Simulation summary

According to optB88-vdW//rev-vdW-DF2, SiH2I2* → SiH2I* + I* on CsCl-type RuSi(110), Ru/Si termination, 6.2 CO per nm² precoverage (slab area 0.97 × 10⁻¹⁴ cm² per cell) (remark: the same calculation in rev-vdW-DF2 missed its lab check on clean surfaces' barriers; the saddle has no imaginary mode on a rigid slab; the clean surface's value is doubtful) has a change in apparent activation energy relative to the clean surface, both measured from the gas phase of 1.82 eV.

According to r2SCAN (VASP), oxygen replacing silicon at the intrinsic stacking fault on the (111) plane in cubic carborundum (F-43m) (q = 0, with respect to the same defect in the bulk) (remark: not checked against measurements) has a site energy at 0.3 Å from the fault center toward the cation face (hexagonal stacking) of -0.026 eV, a relative defect energy ΔE at a hexagonal (h) site 2.2 Å from the fault mid-plane towards the anion-polar face of 0.009 eV, an E_site at d = 2.8 Å from the fault center (cation-face side, cubic layer) of 0.044 eV, a site energy at 4.7 Å from the fault center toward the anion face (cubic stacking) of 0.019 eV and a site energy at 12.3 Å from the fault center toward the anion face (cubic stacking) of -0.001 eV.

According to r2SCAN on HSE06 geometries, Bi_{Si} in beta-trisilicon tetranitride (charge -2, spin 1/2, about Cs symmetry, nucleus: N with 2 Si at 1.67 Å and 1 Bi at 2.17 Å, 2.17 Å from the atom with the most spin) (remark: in a test radical the isotropic part was over 25% off the all-electron value) has an a_iso(¹⁴N) of -0.39 MHz and a ¹⁴N dipolar HFCC A_dip (A∥ = A_iso + 2A_dip) of 1.20 MHz.

At the r2SCAN+rVV10//rev-vdW-DF2 level, further O atom added to Ir(211) with an existing O coverage of 9.1 atoms nm⁻² (slab area 1.09 × 10⁻¹⁴ cm² per cell) (remark: the same calculation in rev-vdW-DF2 missed its lab check on clean surfaces; the layer rearranges into a higher form than its reference, and a lower one may exist; the layer has a lower arrangement that the search missed; the search may have missed a lower arrangement of the layer) shows an E_f (vs. H2O(g), H2(g)) of 1.21 eV and a shift in adsorption energy vs. the clean surface (positive if weaker) of 1.43 eV.

According to HSE, the C_{O}-Mg_{Hf} associate in monoclinic hafnium(IV) oxide (charge -1, spin 1/2, on the O site with 3 Hf at a mean 2.08 Å, about C1 symmetry, nucleus: O with 4 Hf at 2.11 to 2.28 Å, 2.54 Å from the atom with the most spin) (remark: this charge is never the stable one; the sign means little, as η is near 1) has a nuclear quadrupole coupling constant of ¹⁷O of -1.09 MHz and a η of 0.92.

At the LC-ωPBE-D3(BJ)/SMD//B3LYP-D4 level, the hydrolysis of the Si–F bond in Si(SiH3)3–F (a cluster model of halogen-etched silicon) in aqueous solution (microsolvated by 6 additional waters, in pure water, associative channel) (remark: this method missed its lab check; in ωB97M-V/SMD it lies below a neighboring minimum, so is no barrier from that side) shows a free energy of TS1 (Si–O formation with H transfer) relative to the isolated reactants at 25 °C of 46.9 kJ mol⁻¹.

According to HSE06 on r2SCAN+rVV10 geometries, polar orthorhombic (Pca21) HfO2 with In on 6.25% of the cation sites and compensating vacancies on 1.56% of the O sites (clamped to the polar phase's (111) plane at 0% biaxial strain, in its own lowest orientation, one quasi-random Hf30In2O63 cell) (remark: not checked against measurements) has a highest occupied electronic level measured from that of the polar Pca2_1 film, with energies lined up at the anions of 0.00 eV and a conduction-band offset relative to the polar Pca21 film (anion-aligned) of 0.00 eV.

According to DD-RSH-CAM, interstitial C in Bi3SbTe6 (R-3m) (an ordered alloy) (remark: a lower state may be missing; spin-orbit coupling matters here, and is left out; this method missed its lab check) has an E(+1/-2) - E_VBM of 0.13 eV and an E_CBM - E(+1/-2) of 0.44 eV.

At the rev-vdW-DF2 level, an ordered monolayer of the sulfonic acid C10H5F17O3S (R-SO3H → RSO3* + ½ H2, R = 1H,1H,2H,2H-perfluorodecyl) on bare Ta(110) (3.72 molecules per nm², 2 per cell) shows a number of tail bonds in the gauche conformation of 1 per cell, an average number of bonds formed with the substrate of 3 per molecule and an average distance from the adsorbate's O to the surface Ta atoms it is bonded to of 2.26 Å.

At the r²SCAN level, an O atom (bonded to 1 In and 3 Zn; 3.86 Å from the defect) at interstitial H (charge -1; as H on metal; nearest metals Zn at 1.7 Å, In at 2.0 Å, Zn at 2.7 Å, In at 2.8 Å and Zn at 2.9 Å) in amorphous ternary oxide containing indium and zinc in a mole ratio of 1 to 2 (remark: such values missed their lab check; a learned potential made the glass; usually not the lowest form at this charge; includes a lasting rearrangement of the glass) shows a ¹⁷O quadrupolar coupling constant C_Q of 1.38 MHz and a quadrupole asymmetry parameter η of 0.75.

At the r2SCAN+rVV10 level, Al0.75Sc0.25N (wurtzite), Si content 6.25% of cation sites, compensating cation vacancies 2.08% of cation sites ((0001) epitaxial film, +3% biaxial strain, alloy modeled by one Al32Sc12Si3N48 SQS) shows a mean net Bader charge of Sc of 1.91 e.

According to RPBE on r2SCAN geometries, Mg on Ru's site in amorphous Ru80P20 (mean over sites) (remark: the same calculation in r2SCAN missed its lab check; a learned potential made the glass; other atoms move most in some hops; some hops end in hardly any well; only 2 sites gave a value; sites were chosen for an easy hop of the host's atom) has an excess activation energy of vacancy-mediated hopping over Ru's own (hop barrier difference less vacancy binding) of -0.96 eV.